Calculated properties

reaction of H$_3$O⁺(aq) with the Sc$_2$O$_3$ model cluster Sc(OH)$_2$(H$_2$O)-OSc(OH)$_2$(H$_2$O) that hydrolyzes the Sc–O bond, extra explicit H2O: 3, etchant: 1 mol/L, reaction type: hydrolysis
functional: ωB97M-V/C-PCM//B3LYP-D4
remark: this method missed its lab check; the metal has fewer neighbors than in many solids, so may react far more easily than its film; the metal may hold too few waters; ωB97M-V's barriers on metals are below measured ones; forms with a further bridge, which can be much lower, were left out
activation free energy at 25 °C (largest rise from the reactants or any earlier minimum): 48.9 kJ mol⁻¹
log10 of the Eyring rate constant per bond (s⁻¹) at 25 °C and 1 M etchant: 4.2

the aqueous oxidation of the Si-Ge bond of SiH2F-GeH3 (a cluster model of SiGe) by HO2⁻, 3 further explicit waters, etchant at 1 mol/L, an alternative to the lowest path found, multistep oxidation
functional: PBE0-D3(BJ)/SMD//B3LYP-D4
remark: this method missed its lab check; rough, as a constrained structure stands in for a saddle; ωB97M-V's barriers for Ge and SiGe are far above those from measured etch rates
activation free energy at 25 °C (largest rise from the reactants or any earlier minimum): 35.0 kJ mol⁻¹

oxidation in aqueous solution of the Si-Si bond in SiHF-Si on an edge of a ten-silicon-atom cage capped with H, mimicking a (100) face, by H$_2$O$_2$ together with HF, cluster + 3 explicit waters, 1 mol dm⁻³ etchant as a preassociated complex, competing non-lowest path, single-step oxidation
functional: LC-ωPBE-D3(BJ)/SMD//B3LYP-D4
remark: this method missed its lab check
activation free energy at 25 °C (largest rise from the reactants or any earlier minimum): 106.7 kJ mol⁻¹

Si–N bond cleavage in water of the SiON model cluster Si(OSiH$_3$)(NH$_2$)$_2$–NHSiH$_3$ by HF with added H$_3$PO$_4$, with 3 extra water molecules treated explicitly, 1 mol L⁻¹ preassembled etchant, via an associative pathway
functional: ωB97M-V/SMD//B3LYP-D4
remark: this method missed its lab check; probably overstates the barrier, as another protonated group would leave first; another of the molecules may react from a side branch more easily; ωB97M-V's Si-N barriers are far below those from measured etch rates
ΔG‡ at 25 °C (maximum rise in G from the reactants or any prior on- or off-path minimum): 81.1 kJ mol⁻¹
log10 of the Eyring rate constant per bond (s⁻¹) at 25 °C and 1 M preassociated etchant: -1.4

the aqueous cleavage of the Y-O bond of Y(OH)2(H2O)-OSi(OH)3 (a cluster model of a silicate of Y) by HF with H3O⁺, 3 further explicit waters, etchant at 1 mol/L, its parts already together, an alternative to the lowest path found, a path on which the metal first binds the new group
functional: r2SCAN-D4/SMD//B3LYP-D4
remark: this method missed its lab check; the metal has fewer neighbors than in many solids, so may react far more easily than its film; the metal may hold too few waters; ωB97M-V's barriers on metals are below measured ones; forms with a further bridge, which can be much lower, were left out
activation free energy at 25 °C (largest rise from the reactants or any earlier minimum): 43.0 kJ mol⁻¹

aqueous cleavage of the Si-O bond of Si-OH at a corner of the cube Si8O12, whose other corners bear H (a cluster model of SiO2) by water (helped by H3PO4), microsolvated by 3 extra waters, 1 mol/L etchant, associative route, not the most favorable path found
functional: LC-ωPBE-D3(BJ)/SMD//B3LYP-D4
remark: this method missed its lab check
activation free energy at 25 °C (largest rise from the reactants or any earlier minimum): 79.6 kJ mol⁻¹

the aqueous cleavage of the Ge-Si bond of GeH2F-SiH3 (a cluster model of SiGe) by F⁻, 3 further explicit waters, etchant at 1 mol/L, an alternative to the lowest path found, associative path
functional: r2SCAN-D4/SMD//B3LYP-D4
remark: this method missed its lab check; rough, as a constrained structure stands in for a saddle; ωB97M-V's barriers for Ge and SiGe are far above those from measured etch rates
activation free energy at 25 °C (largest rise from the reactants or any earlier minimum): 144.7 kJ mol⁻¹

the aqueous cleavage of the Si-N bond of Si(CH2SiH3)(OH)2-NHSiH3 (a cluster model of SiCN) by OH⁻ with N(CH3)4⁺, 3 further explicit waters, etchant at 1 mol/L, its parts already together, associative path
functional: ωB97M-V/SMD//B3LYP-D4
remark: this method missed its lab check; ωB97M-V's Si-N barriers are far below those from measured etch rates
activation free energy at 25 °C (largest rise from the reactants or any earlier minimum): 67.3 kJ mol⁻¹
log10 of the Eyring rate constant per bond (s⁻¹) at 25 °C and 1 M preassociated etchant: 1.0